Simulation summary

Within r2SCAN+D3(BJ), an As_{S} center (site 3 of 3) in trigonal Sn2ZrS3Se3 (P3m1) (on 1 of 12 sublattice sites) is found to have a lattice constant a of 3.762 Å, a lattice constant c of 17.98 Å, a mean distance from the doped site to its 3 nearest neighbours of 2.685 Å and a change in volume per atom of -0.428 %.
A sheet of HfSSe (P21/m) (1 layer) was studied in HSE06+D3(BJ), where its share of 589 nm light that the free film absorbs equals 0.400 % and its share of 193 nm light that the free film absorbs equals 15.03 %.
tetragonal ZnCdMg2O4 (I-42m) was studied in HSE06 hybrid DFT, where its computed band gap equals 2.99 eV.
Within MS1, LuCd8S9 (Cm) (middle pair) is found to have a computed widest gap near the Fermi level of 1.874 eV and a computed gap between filled and empty levels of 0.000 eV.